unsupported 6-cation-layer (100) slab cleaved from ferroelectric o-ZrO₂ (Pca21), polar axis c, 1×2 cell, bare, doped with 1 Ce for Zr per 51 Å² cell, dopants in the second cation layer | r²SCAN on r²SCAN+rVV10 geometries (remark: the same calculation in r2SCAN+rVV10 missed its lab check; the doped film is only metastable with the dopants in the middle) | Ce segregation energy relative to the film centre, negative when favourable: -0.060 eV per Ce